First-principles data

## tetragonal Ca$_5$Ge$_3$F (I4/mcm, No. 140)
DFT (r2SCAN) results
net magnetic moment μ: 0.1 μB/atom

## monoclinic TiTaNb$_2$Mo (P2$_1$/m, No. 11)
DFT (r2SCAN) results
color coordinate L*: 79
CIE 1976 a* coordinate: 2
b*: 2
C*$_{ab}$: 3

## orthorhombic Y$_3$AgIn (Cmcm, No. 63)
DFT (r2SCAN) results
bare plasma frequency ω$_{pl}$: 2.13 eV
root mean square (RMS) electron velocity on the Fermi surface: 2.81 ×10⁵ m/s
ρ$_0$ × λ: 34.1 ×10⁻¹⁶ Ω m²
smallest principal plasma frequency: 0.85 eV
maximum plasma energy ħω_p: 2.56 eV
figure of merit ρλ along the optimal transport axis: 23.9 ×10⁻¹⁶ Ω m²

## rhombohedral Ag$_6$SbAsS$_6$ (R3, No. 146), 121Sb Mössbauer resonance
DFT (r2SCAN) results
Sb Mössbauer isomer shift with respect to InSb: -3.90 mm/s
Sb quadrupole coupling constant: 10.07 mm/s
electric field gradient V$_{zz}$ at Sb: -23.0 ×10²¹ V/m²
asymmetry parameter of the electric field gradient at Sb: 0.00